With r2SCAN+rVV10 with spin–orbit coupling, we obtain for Nb_Hf in free-standing monolayer 1T-HfS<sub>2</sub> (remark: such values missed their lab check) a (+/0) charge transition level above the VBM of 0.76 eV, a (+/0) charge transition level below the CBM of 0.81 eV, a Fermi-level position of the +1/0 charge-state transition, with the vacuum level as zero of -5.88 eV, a (0/−) charge transition level above the VBM of 1.31 eV, a (0/−) charge transition level below the CBM of 0.25 eV and a Fermi-level position of the 0/-1 charge-state transition, with the vacuum level as zero of -5.33 eV.
Calculations on HfCl4 adsorbed on a full inhibitor layer of ethanol (bound by EtOH → C2H5O* + ½ H2; 5.7 per nm²), less one molecule per cell, on bare ruthenium(0001) (lateral cell area: 1.57 nm²) with rev-vdW-DF2//r2SCAN+rVV10 (remark: not checked against measurements; the inhibitors move aside, over an unknown barrier) yield a non-dissociative adsorption energy (negative if bound) of -2.13 eV.